DFT results

compound	space group	system	method	remark	average DOS within approximately ±0.2 eV of the Fermi level [states/eV per atom]
Pd4Ag3Sn2	C2/m	at the lattice parameters of Pd4Cu3Sn2	HISS	doubtful	0.192